{"compound": "amorphous SiO2 with a methylated surface, used as a model of SiOCH, having 2.8 Si-CH3 and 1.4 OH per square nanometer", "system": "bis(ethylcyclopentadienyl)ruthenium adsorbed on a full inhibitor layer of pivalic acid (bound by tBuCOOH + OH* → C5H9O2* + H2O; 0.7 per nm²), 1.45 nm² periodic slab model", "method": "r²SCAN+rVV10", "remark": "not checked against measurements; one patch of a glass that a learned potential made; the slab may have a lower form", "molecular adsorption energy (negative if bound) [eV]": -0.74}
{"compound": "amorphous InGaZnO4", "system": "In atom (neighbours O at 2.05, 2.09, 2.19 and 2.20 Å; nearest metal Zn at 3.05 Å; 4.39 Å from the defect) at an O vacancy (charge +1; the missing O was bonded to 2 In, 1 Ga and 1 Zn; nearest metals Zn at 2.2 Å, In at 2.2 Å, In at 2.4 Å, Ga at 2.8 Å and Zn at 3.2 Å)", "method": "r2SCAN meta-GGA", "remark": "a learned potential made the glass; it may ionize in a larger cell; this form is never the stable one in HSE06", "Ns↑ − Ns↓ in the atom's PAW sphere [electrons]": 0.005, "p-projected spin density integrated over the atomic PAW sphere [electrons]": 0.002, "on-site d spin population (PAW sphere) [electrons]": 0.001}
{"compound": "Ru replacing Al at the coincidence heterointerface of RuAl(110) and the Si-terminated (111) face of 3C-SiC", "system": "antisite on an Al site, 1.2 Å from the interface, 1.64 nm²/antisite, 13:20 matched surface cells, rotated 16.1°, SiC strained by 0.8%/-1.3%", "method": "r2SCAN meta-GGA", "remark": "not checked against measurements; an idealized interface, with no sites tried inside the SiC; the host has moments that may be an artifact", "energy of the segregated solute minus that of the solute on a substitutional site in bulk RuAl [eV]": 0.03}
{"compound": "wurtzite AlN with Sr on 8.33% of the cation sites and Ti on 8.33% of the cation sites", "system": "stress-free, one quasi-random Al40Sr4Ti4N48 cell", "method": "r2SCAN meta-GGA", "remark": "not checked against measurements", "lattice parameter a [angstrom]": 3.197, "c lattice parameter [angstrom]": 5.071}
{"compound": "niobium", "space_group": "Im-3m, cubic", "system": "fully relaxed (123)[11-1] shear deformation", "method": "r2SCAN meta-GGA", "relative volume change at 1.4% shear strain [%]": 0.0}
{"compound": "zinc-blende GaAs", "space_group": "F-43m", "system": "interstitial H, charge 0, spin 1/2, about C3v symmetry, nucleus: As with 4 Ga at 2.44 to 2.45 Å, 8.54 Å from the atom with the most spin, mean of 3 alike", "method": "PBEsol on HSE06 geometries", "remark": "this charge is never the stable one; the isotropic part lacks core polarization; in a test radical the isotropic part was over 25% off the all-electron value", "isotropic hyperfine coupling to arsenic-75 [MHz]": 61.5, "⁷⁵As anisotropic hyperfine constant b (A∥ = a + 2b) [MHz]": 2.48}
{"compound": "diamond cubic Si", "space_group": "Fd-3m", "system": "interstitial Hf, charge +1, spin 3/2, about Td symmetry", "method": "r²SCAN on HSE06 geometries", "summed spin population Σρ(Hf) [electrons]": 0.73, "summed spin population Σρ(Si) [electrons]": 2.27}
{"compound": "[Cr(NO3)(H2O)5]²⁺ in aqueous solution", "system": "octahedral, quartet, ligand bound by 1 O; ligand, in any protonation state: nitrate", "method": "ωB97M-V/SMD//B3LYP-D4 with no outer waters", "HOMO energy [eV]": -11.188, "LUMO level (possibly a diffuse orbital) [eV]": -0.474, "implicit solvation energy [kJ mol⁻¹]": -1063.1, "molecular dipole moment referenced to the center of mass [D]": 22.90}
{"compound": "amorphous HfO2 with 6.7 OH/nm²", "system": "reaction O-H* + Hf(OtBu)4 → O-Hf(OtBu)3* + tBuOH (Hf(OtBu)4 = tetrakis(tert-butoxo)hafnium) at a full inhibitor layer of (dimethylamino)trimethylsilane (bound by SiMe3(NMe2) + H* → SiC3H9* + C2H7N; 2.5 per nm²), less one molecule per cell,, in-plane cell area 1.19 nm², pressure of the gas 10 Pa", "method": "transition-state theory on rev-vdW-DF2//r²SCAN+rVV10", "remark": "not checked against measurements; crowded by its periodic images; one patch of a glass that a learned potential made; with estimated vibrations", "Arrhenius activation energy referenced to the adsorbed state at 250 °C [eV]": 1.56, "log10 of the rate constant from the adsorbed state in s⁻¹ at 250 °C": -5.1}
{"compound": "gallium zinc oxide (amorphous, 1 Ga per 1 Zn)", "system": "Zn atom (bonded to 4 O; 3.69 Å from the defect) at an O vacancy holding one H (charge +1; as H on metal; the missing O was bonded to 2 Ga and 2 Zn; nearest metals Zn at 1.6 Å, Zn at 1.9 Å, Ga at 3.1 Å, Zn at 3.1 Å and Ga at 3.2 Å)", "method": "r2SCAN meta-GGA", "remark": "such values missed their lab check; a learned potential made the glass; includes a lasting rearrangement of the glass", "⁶⁷Zn quadrupolar coupling constant C_Q [MHz]": -15.9, "quadrupole asymmetry parameter η": 0.43}
{"compound": "reaction Ir(CH2CHCH2)3(g) + 9 (CH3)2NNH2(g) → Ir(s) + 9 CH3NCH2(g) + 9 HCN(g) + 33/2 H2(g)", "method": "rev-vdW-DF2", "remark": "this method missed its lab check, putting depositions too far uphill", "electronic contribution to the reaction energy [eV]": 15.57, "free energy of reaction, ΔGr, at 200 °C and a partial pressure of 1 bar for each gas [eV]": -5.88, "free energy of reaction, ΔGr, at 300 °C and a partial pressure of 1 bar for each gas [eV]": -9.39, "free energy of reaction, ΔGr, at 400 °C and a partial pressure of 1 bar for each gas [eV]": -12.95}
{"compound": "gas-phase reaction Ag(NEt2) → Ag(NHEt) + C2H4", "method": "ωB97M-V//PBE0-D3(BJ)", "remark": "not checked against measurements; the program warned about an electronic state", "enthalpy of activation at 298 K (one step) [kJ mol⁻¹]": 224.6, "Gibbs free energy of activation at 298 K and 1 bar (one step) [kJ mol⁻¹]": 224, "Gibbs free energy of activation at 500 K and 1 bar (one step) [kJ mol⁻¹]": 223, "Gibbs free energy of activation at 700 K and 1 bar (one step) [kJ mol⁻¹]": 222}